Crystal  Space group  System  Functional  Minimum optical phonon frequency ω_min at the Γ point (imaginary modes negative) [cm⁻¹]
Cd4 Hg2 S1 Te5  P3m1  under biaxial strain of +2% in the (0001) plane, other dimensions fixed  PET-OMAD-S (machine-learned potential)  14.94